Task: estimate the DFT (PBEsol) result for N diffusion along the Σ11 (332)[1-10] symmetric tilt grain boundary in bcc Ta (remark: the same calculation in r2SCAN missed its lab check).
Answer: migration barrier of the interstitial N (along [1-10]) 2.24 eV and migration barrier of the interstitial N (along [11-3]) 2.00 eV

Task: estimate the DFT (PBEsol) result for N diffusion along the bcc Mo Σ5[001](210) STGB (remark: the same calculation in r2SCAN missed its lab check; may depend on the cell's width).
Answer: migration barrier of the interstitial N (along [001]) 0.98 eV